DFT results

[RPBE] ordered LiCl₀.₅I₀.₅ (R3̄m), (112̄0) face, 8.0 Å film: surface energy = 0.10 J m⁻²
[PET-MAD-S 1.6+D3(BJ) (machine-learned potential)] In5P3As2 (R3m), (11-20) surface, 6.3 Å film: surface energy = 0.83 J m⁻²
[PET-OMAD-S (machine-learned potential)] beta-Sn3N4 (P63/m), (0001) surface, 3.5 Å film: surface energy = 0.89 J m⁻²
[LDA] CaHCl (P63/mmc), (11-20) surface, 7.7 Å film (remark: doubtful: it includes the strain energy of another functional's geometry): surface energy = 0.67 J m⁻²